formula & case & functional & remark & E_ads before reaction (negative = bound) [eV] \\
\hline
hydroxylated (101) surface of α-cristobalite SiO2, 4.9 OH nm⁻², all single silanols & reaction O-SnMe(NMe2)2* + O3 → O-Sn(NMe2)2(OOOMe)* (oxidant's insertion; following O-H* + SnMe(NMe2)3 → O-SnMe(NMe2)2* + HNMe2; the grafted Sn is bonded to one O of the surface), 1.63 nm² supercell & rev-vdW-DF2//r2SCAN+rVV10 & not checked against measurements; the surface has already gained unpaired spins & -0.87 \\